According to r2SCAN on HSE06 geometries, chromium on the aluminum site in wurtzite aluminum nitride (charge +2, spin 1/2, about Cs symmetry, nucleus: Al with 4 N at 1.87 to 1.98 Å, 3.12 Å from the atom with the most spin) (remark: the isotropic part lacks core polarization) has a ²⁷Al isotropic hyperfine coupling constant of 4.23 MHz and a ²⁷Al dipolar hyperfine coupling b (A∥ = a_iso + 2b) of 0.53 MHz.